Crystal  Space group  Case  Functional  Remark  Result  measured
Cu2GeSiY  I4mm, No. 107  -  GGA-PBEsol  -  enthalpy of formation -0.61 eV per atom  -
InGa5P6 (indium gallium phosphide)  P3m1, No. 156  -  r²SCAN  without LO-TO splitting  highest optical phonon frequency at Γ 390 cm^-1  -
La-Ag-In-Ga compound LaAgInGa2  Imm2, No. 44  -  PET-OMAD-S (machine-learned potential)  -  lowest zone-centre optic mode frequency (negative when imaginary) 54.35 cm^-1  -
SrHOCl  P63mc  -  r2SCAN+D3(BJ)  without LO-TO splitting  highest optical phonon frequency at Γ 3774 cm^-1  -
STeW  R3m, No. 160  -0.5% biaxial strain in the (0001) plane  r2SCAN+D3(BJ)  -  E(ε) − E(0) 0.787 meV/atom; direction-averaged in-plane stress σip (positive for tension) -1.129 GPa  -
Ba2Cd2Au4LiZn  C222  -  PET-MAD-S 1.6 (machine-learned potential)  -  bulk modulus 54 GPa  -
Mo-Ir compound MoIr5  Cmmm, No. 65  -  GGA-PBEsol  without LO-TO splitting  highest optical phonon frequency at Γ 230 cm^-1  -
BaSr3C8 (barium strontium carbide)  C2, No. 5  -  GGA-PBEsol  -  enthalpy of formation 0.09 eV per atom  -
Mg2Cd3Te5 (magnesium cadmium telluride)  R3m, No. 160  -3% biaxial strain in the (10-10) plane  PET-OMat-S+D3(BJ) (machine-learned potential)  -  V/N 33.0 Å³ per atom  -
CdInPSe  R3m, No. 160  -  r2SCAN+SOC  -  V/N 27.1 Å³ per atom  -
In-Al-Zn compound InAlZn2  P4/mmm, No. 123  -  LDA  -  density of states within about 0.2 eV of the Fermi energy 0.328 states/eV per atom  -
CaCdZn3Se5 (calcium cadmium zinc selenide)  Imm2, No. 44  -  r2SCAN+rVV10  -  me* 0.15 m_e  -
GaNPSb  P3m1, No. 156  on the lattice of GaAlNP  HSE  -  theoretical Eg 0.00 eV  -
Y-Pd-Ag compound Y2PdAg  P4/mmm, No. 123  +2% biaxial strain in the (110) plane  r²SCAN  -  lattice constant a 3.548 Å; lattice parameter c 7.335 Å; density 7.056 g/cm^3; nearest-neighbor distance averaged over all atoms 3.037 Å; shortest Ag–neighbor distance in the first coordination shell 3.131 Å; maximum first-shell bond length around silver 3.668 Å  -
SrPdH4  Immm  +3% shear strain between [001] and [100]  GGA-PBEsol  without LO-TO splitting  highest optical phonon frequency at Γ 1922 cm^-1  -
Hg2Zn3S3Te2  R3m  -  GGA-PBEsol  -  V/N 24.9 Å³ per atom  -
CaNa2SSiTe3  Cm, No. 8  on the lattice of CaAg2SiSTe3  GGA-PBEsol  -  static dielectric constant 13.2  -
Au2ZnGe (gold zinc germanide)  Fm-3m, No. 225  -  rSCAN  -  enthalpy of formation 0.11 eV per atom  -
AlGe2In3S2  C2, No. 5  -  GW (G0W0 from HSE06)  -  theoretical minimum direct band gap 1.278 eV  -
BaHfAu2Ga2  P-6m2  -  PET-OMat-S (machine-learned potential)  without LO-TO splitting  highest optical phonon frequency at Γ 191 cm^-1  -
YScF6 (yttrium scandium fluoride)  Fm-3m, No. 225  on the lattice of YGaF6  HSE06+BSE  -  EB of the lowest-lying direct exciton 2.880 eV; E_opt (first bright exciton) 7.516 eV; refractive index at 589 nm including excitonic effects 1.509  -
LaIr5Al2  I4/mmm  -  SG4  without LO-TO splitting  highest optical phonon frequency at Γ 375 cm^-1  -
MgZnSe2 (magnesium zinc selenide)  R3m, No. 160  -1.2% biaxial strain in the (0001) plane  MGGAC  -  theoretical minimum direct band gap 3.117 eV  -
Mn-Co compound Mn3Co  Pm-3m, No. 221  -  GAM  doubtful  bulk modulus 265 GPa  -
CO2  C2, No. 5  -3% biaxial strain in the (001) plane, other dimensions held  GGA-PBEsol  -  lowest zone-centre optic mode frequency (negative when imaginary) 149.6 cm^-1; direction-averaged optical dielectric constant 2.824; long-wavelength refractive index n∞ averaged over polarisation directions 1.681  unstrained CO2 (solid, Pa-3): refractive index = 1.41 (at 589 nm)
As3CuGePb  P1, No. 1  -  HSE  -  enthalpy of formation 0.00 eV per atom  -
Al2In2PSb3  P3m1, No. 156  -  PET-MAD-S 1.6 (machine-learned potential)  -  bulk modulus 51 GPa  -
Mo2Ag2Cu  I4mm  +2.4% uniaxial strain along [001]  mBEEF  -  theoretical Eg 0.00 eV  -
Ge2N2O  Cmc21  -  PET-OMAD-S (machine-learned potential)  without LO-TO splitting  highest optical phonon frequency at Γ 874 cm^-1  -
CeIrSi3  I4mm  -  HSE12s  doubtful  maximum atom-resolved spin moment 0.982 Bohr magnetons  -
AuP3Si2Sr  P21/m, No. 11  -  GGA-PBEsol  -  enthalpy of formation -0.45 eV per atom  -
K-Sr-Ca compound KSr2Ca3  P4/mmm, No. 123  -  GGA-PBEsol  -  polycrystalline longitudinal sound velocity 3.226 km/s; speed of sound (shear waves, polycrystal) 1.796 km/s; Debye temperature ΘD from the average sound velocity 163.7 K  -